Computed values

At the DFT-r2SCAN level, Rb substituting for Cs (10-fold site) in CsPH (No. 1) (1 in every 12 substituted) shows a calculated largest Eg near the Fermi energy of 2.187 eV and a calculated highest occupied to lowest unoccupied eigenvalue gap of 2.187 eV.